Computed values

Within GGA-PBEsol, monoclinic Zr2TiPtSi4 [Pm] is found to have a density of states within about 0.4 eV of the Fermi energy of 0.512 states/eV per atom. Within GGA-PBEsol, tetragonal TaW8 [I4/mmm] is found to have a density of states within about 0.4 eV of the Fermi energy of 0.395 states/eV per atom. monoclinic Hf2ZrNi2Si3 [C2/m] was studied in r²SCAN+rVV10, where its density of states within about 0.4 eV of the Fermi energy equals 0.500 states/eV per atom. tetragonal MnAgIn2S4 [I-42m] was studied in GGA-PBEsol, where its density of states within about 0.4 eV of the Fermi energy equals 0.307 states/eV per atom, its spin polarization around the Fermi energy equals -57.48 % and its highest spin moment of any atom equals 3.717 μB. Within GGA-PBEsol, the neutral Va(Pt) defect (site 1 of 2) in monoclinic Ba8Pt3Pd2 [C2/m] (26-atom supercell) is found to have a density of states within about 0.4 eV of the Fermi energy of 0.536 states/eV per atom. cubic Ti3Sn [Pm-3m] was studied in r2SCAN meta-GGA, where its density of states within about 0.4 eV of the Fermi energy equals 1.349 states/eV per atom. Within TM, Bi substituting for Rh in CsCl-type RhIn [Pm-3m] (1 in 16) is found to have a density of states within about 0.4 eV of the Fermi energy of 0.520 states/eV per atom. monoclinic LaScPd5PtSi [Cm] was studied in N12, where its density of states within about 0.4 eV of the Fermi energy equals 0.419 states/eV per atom. Within DFT-LDA, orthorhombic Nb8Pt [Fmmm] is found to have a density of states within about 0.4 eV of the Fermi energy of 0.918 states/eV per atom. Within r²SCAN+SOC, the In(Ga) defect (site 2 of 2) in D022 HfGa3 (1 out of 27) is found to have a density of states within about 0.4 eV of the Fermi energy of 0.253 states/eV per atom. Within r2SCAN meta-GGA, the neutral Va(Ag) defect (next to 6 Ag and 6 Al) in monoclinic Ag5Al7 [P2/m] (24-atom supercell) is found to have a density of states within about 0.4 eV of the Fermi energy of 0.341 states/eV per atom. Within GGA-PBEsol, the Cl(C) defect (site 1 of 2) in rhombohedral Ti8C4N3O [R-3m] (1 out of 8) is found to have a density of states within about 0.4 eV of the Fermi energy of 0.366 states/eV per atom. Mn3NiSn8 [P422] was studied in GGA-PBEsol (remark: not the ground state), where its density of states within about 0.4 eV of the Fermi energy equals 0.673 states/eV per atom, its spin polarization around the Fermi energy equals -32.38 % and its highest spin moment of any atom equals 2.502 μB. Fe2CoPt3Ni2 [Pmmm] was studied in MS-B86bl, where its density of states within about 0.4 eV of the Fermi energy equals 0.528 states/eV per atom, its spin polarization around the Fermi energy equals -35.12 % and its highest spin moment of any atom equals 3.237 μB. Ni substituting for Pt in Ti3Pt [Pm-3n] (1 in 8) was studied in GGA-PBEsol, where its density of states within about 0.4 eV of the Fermi energy equals 1.224 states/eV per atom. Within r2SCAN meta-GGA, hexagonal NbNi2Al [P6_3/mmc] is found to have a density of states within about 0.4 eV of the Fermi energy of 0.522 states/eV per atom. Within vdW-DF-cx, the neutral Va(S) defect in trigonal Pt3TeSSe4 [P3m1] (36-atom supercell) is found to have a density of states within about 0.4 eV of the Fermi energy of 0.291 states/eV per atom. Within HSE06 hybrid DFT, cubic V3W5 [Im-3m] is found to have a density of states within about 0.4 eV of the Fermi energy of 0.511 states/eV per atom. Within optPBE-vdW, HfNi6Ga6 [C2/m] is found to have a density of states within about 0.4 eV of the Fermi energy of 0.601 states/eV per atom. Within BLYP, the Zr(Ti) defect in tetragonal Ti2In5 [P4/mbm] (1 out of 8) is found to have a density of states within about 0.4 eV of the Fermi energy of 0.680 states/eV per atom. The Bi(Se) defect (next to 3 Hf) in trigonal HfZrSe2Te2 [P-3m1] (1 out of 16) was studied in r²SCAN+D3(BJ), where its density of states within about 0.4 eV of the Fermi energy equals 0.199 states/eV per atom. tetragonal SrRu2P2 [I4/mmm] was studied in r²SCAN+SOC, where its density of states within about 0.4 eV of the Fermi energy equals 0.326 states/eV per atom. trigonal TiPtS4 [P-3m1] was studied in vdW-DF2, where its density of states within about 0.4 eV of the Fermi energy equals 0.203 states/eV per atom. Within rMS-RPBEl, the Ni(Fe) defect in orthorhombic UFe2B6 [Immm] (25% Ni substitution) is found to have a density of states within about 0.4 eV of the Fermi energy of 0.679 states/eV per atom, a spin polarization around the Fermi energy of 22.53 %, a total magnetic moment per cell of 2.072 μB and a highest spin moment of any atom of 1.152 μB.